When Ir3Te5Se (Cm) (+1.6% biaxial strain in the (010) plane) is calculated with DFT (LDA), the calculated E_gap is 0.00 eV.
When Sc2BiO4Br (P4/mmm) is calculated with DFT-PBEsol, the calculated E_gap is 2.22 eV.
We ran DFT-PBEsol on a sheet of W3S4Se2 (under an in-plane biaxial strain of -1.2%) and found that its calculated E_gap is 1.81 eV.
We ran DFT-PBE on defect chalcopyrite Ga2CdSe4 (I-4) and found that its calculated E_gap is 1.34 eV. Experimentally, it has a band gap of 2.43 eV (defect chalcopyrite, 298 K).
When GeSi3C4 (P3m1) (under biaxial strain of -1.5% in the (0001) plane, other dimensions fixed) is calculated with DFT-PBE, the calculated E_gap is 1.97 eV.
We ran PBE0@PBE on GaAs ((001) plane strained biaxially by -1%) and found that its calculated E_gap is 1.49 eV. When unstrained GaAs (F-43m) is measured, the band gap is 1.43 eV (bulk).
We ran DFT-PBE on In5As2Sb3 (I-4m2) and found that its calculated E_gap is 0.00 eV. In the lab, InAs0.4Sb0.6 (alloy, F-43m) shows an optical gap of 0.1 eV (298 K, approximate composition of gap minimum; may be raised by Moss-Burstein shift, optical absorption).
When PbHfO4 (P-4m2) is calculated with DFT (r2SCAN), the calculated E_gap is 0.84 eV.
We ran PBE0@PBE on Zn2CdSe3 (P63mc) and found that its calculated E_gap is 2.49 eV.
We ran TPSS on BiAg4 (Ccce) and found that its calculated E_gap is 0.00 eV.
When MoTeC2Se2 (P2/m) is calculated with DFT (LDA), the calculated E_gap is 0.00 eV.
When MoHfN2 (P-6m2) ((11-20) plane strained biaxially by +1%) is calculated with r²SCAN+rVV10, the calculated E_gap is 0.00 eV.
We ran DFT (LDA) on InSbTe3 (R3m) (lattice fixed to that of BiSbTe3) and found that its calculated E_gap is 0.00 eV.
When NaCl (under 3 GPa pressure) is calculated with DFT-PBE, the calculated E_gap is 5.37 eV. In experiments on NaCl (cubic, Fm-3m) at ambient pressure, the band gap is 8.8 eV.
We ran HSE06@PBE on SnSiC2 (P-4m2) and found that its calculated E_gap is 1.90 eV.
When Bi3Se4Br (C2/m) (+1.6% strain along [010], no Poisson relaxation) is calculated with BLYP+D3(BJ), the calculated E_gap is 1.00 eV.